orthorhombic BaZnOSe in Cmcm by PET-MAD-S 1.6+D3(BJ) (machine-learned potential) (remark: without LO-TO splitting) → top zone-centre optical mode 621 cm^-1
trigonal Ga5Al3TeSe7 in P3m1, (0001) in-plane biaxial strain of -1.5% by HSE06+D3(BJ) → atomic volume 23.8 Å3/atom